DFT results

We ran r2SCAN with HSE06 band edges on the interface between crystalline MoNbN2 and a-HfSiO4, interfacial oxygen 7 nm⁻² (remark: a learned potential made the glass; doubtful) and found that its Schottky barrier Φp is 2.628 eV. When the LuPd (110)/cubic CdS (110) interface is calculated with r2SCAN+rVV10 (remark: this method failed a lab check: work of separation), the interfacial work of separation is 1.74 J m-2.